First-principles data

Crystal, Symmetry, Case, Method, Calculated smallest direct gap [eV]
YScAlN3, "P3m1, no. 156", "+1.6% [1-100] uniaxial strain, lateral dimensions fixed", SCAN0, 3.672
ScYO3, "R-3, no. 148", -, DD-PBE0, 6.826